{"compound": "amorphous 3:2:1 indium-gallium-zinc oxide", "system": "O atom (neighbours Ga at 1.85 Å (which has 4 O), Zn at 1.90 Å (4 O), In at 2.17 Å (6 O)), quenched, defect-free, sample ID 4, 1 eV broadening applied, energy calibrant: measured ZnO peak", "method": "r²SCAN with a full core hole", "remark": "such values missed their lab check; a learned potential made the glass", "O K-edge absorption threshold (taken at a cross-section of 0.25 Mb) [eV]": 531.88, "O K-edge absorption centroid position in the 528–548 eV window [eV]": 538.62, "X-ray absorption peak energy Ep (O K edge, 1st of 2 peaks) [eV]": 533.3, "hν at the 2nd of 2 O K-edge absorption maxima [eV]": 537.3}
{"compound": "In-Ga-O in the amorphous phase (In:Ga at. ratio 1:5)", "system": "O atom (neighbours Ga at 1.83 Å (which has 4 O), Ga at 1.92 Å (5 O), Ga at 2.05 Å (5 O)), quenched, defect-free, sample ID 1, 1 eV broadening applied, energy calibrant: measured ZnO peak", "method": "r²SCAN with half a core hole", "remark": "such values missed their lab check; a learned potential made the glass", "O K-edge absorption threshold (taken at a cross-section of 0.25 Mb) [eV]": 532.38, "O K-edge absorption centroid position in the 528–548 eV window [eV]": 539.19, "X-ray absorption peak energy Ep (O K edge, 1st of 3 peaks) [eV]": 534.6, "hν at the 2nd of 3 O K-edge absorption maxima [eV]": 541.6, "oxygen K-edge NEXAFS peak position (3rd peak out of 3) [eV]": 544.3}
{"compound": "In-Zn-O in the amorphous phase (In:Zn at. ratio 5:1)", "system": "O atom (neighbours In at 2.09 Å (which has 6 O), In at 2.11 Å (6 O), In at 2.19 Å (5 O); 3.45 Å from the defect) at an O vacancy (charge 0; the missing O was bonded to 4 In; nearest metals In at 2.1 Å, In at 2.2 Å, In at 2.6 Å, In at 2.7 Å and Zn at 3.3 Å), 1 eV broadening applied, energy calibrant: measured ZnO peak", "method": "r²SCAN with half a core hole", "remark": "such values missed their lab check; a learned potential made the glass; the structure isn't a minimum in HSE06", "O K-edge absorption threshold (taken at a cross-section of 0.25 Mb) [eV]": 530.14, "O K-edge absorption centroid position in the 528–548 eV window [eV]": 538.22, "X-ray absorption peak energy Ep (O K edge, 1st of 3 peaks) [eV]": 532.8, "hν at the 2nd of 3 O K-edge absorption maxima [eV]": 535.8, "oxygen K-edge NEXAFS peak position (3rd peak out of 3) [eV]": 539.2}
{"compound": "amorphous InGaZnO4 of low density (4.75 g/cm³)", "system": "O atom (neighbours Zn at 1.83 Å (which has 3 O), In at 2.15 Å (6 O), In at 2.20 Å (6 O)), defect-free, quenched sample 8, 1 eV broadening, energy scale calibrated to ZnO's measured peak", "method": "LAK with a full core hole on r²SCAN geometries", "remark": "such values missed their lab check; a learned potential made the glass", "O K-edge absorption threshold (taken at a cross-section of 0.25 Mb) [eV]": 530.34, "O K-edge absorption centroid position in the 528–548 eV window [eV]": 538.13, "X-ray absorption peak energy Ep (O K edge, 1st of 3 peaks) [eV]": 532.3, "hν at the 2nd of 3 O K-edge absorption maxima [eV]": 537.4, "oxygen K-edge NEXAFS peak position (3rd peak out of 3) [eV]": 546.6}
{"compound": "amorphous 1:4:1 indium-gallium-zinc oxide", "system": "O atom (neighbours Ga at 1.85 Å (which has 4 O), Ga at 1.98 Å (5 O), In at 2.20 Å (6 O), Zn at 2.24 Å (5 O)), quenched, defect-free, sample ID 3, 1 eV broadening applied, energy calibrant: measured ZnO peak", "method": "LAK with a full core hole on r²SCAN geometries", "remark": "such values missed their lab check; a learned potential made the glass", "O K-edge absorption threshold (taken at a cross-section of 0.25 Mb) [eV]": 532.88, "O K-edge absorption centroid position in the 528–548 eV window [eV]": 538.44, "X-ray absorption peak energy Ep (O K edge, 1st of 2 peaks) [eV]": 535.1, "hν at the 2nd of 2 O K-edge absorption maxima [eV]": 546.6}
{"compound": "amorphous In-Ga-Zn oxide (In:Ga:Zn = 2:3:1)", "system": "O atom (neighbours Ga at 1.84 Å (which has 4 O), Ga at 2.03 Å (5 O), Ga at 2.16 Å (5 O), In at 2.25 Å (6 O)), defect-free, quenched sample 1, 1 eV broadening, energy scale calibrated to ZnO's measured peak", "method": "r²SCAN with half a core hole", "remark": "such values missed their lab check; a learned potential made the glass", "O K-edge absorption threshold (taken at a cross-section of 0.25 Mb) [eV]": 532.77, "O K-edge absorption centroid position in the 528–548 eV window [eV]": 538.99, "X-ray absorption peak energy Ep (O K edge, 1st of 3 peaks) [eV]": 535.3, "hν at the 2nd of 3 O K-edge absorption maxima [eV]": 537.5, "oxygen K-edge NEXAFS peak position (3rd peak out of 3) [eV]": 541.7}